Computed values

r2SCAN ΔSCF gives a complex of As substituting for Te and As substituting for Te (AsTe–AsTe) in CdTe (charge +2, atom: Cd with 1 As at 2.63 Å and 3 Te at 2.73 to 3.23 Å, 2.6 Å from the defect) (remark: such values missed their lab check, which had only other elements) a Cd 3d core-level binding energy shift from the defect-free crystal of 0.64 eV, an initial-state contribution to the Cd 3d core-level shift relative to the perfect crystal of 0.68 eV and a ΔEB(Cd 3d) due to final-state effects (vs. the pristine host) of -0.04 eV. PBEsol ΔSCF on r2SCAN geometries predicts that a complex of F substituting for N and Cd substituting for Ga (FN–CdGa) in GaN (charge -1, atom: Cd with 3 N at 2.17 to 2.26 Å and 1 F at 2.24 Å, part of the defect) (remark: such values missed their lab check, which had only other elements) has a ΔEB(Cd 3d) relative to Cd_Ga (q = -1) of 0.18 eV.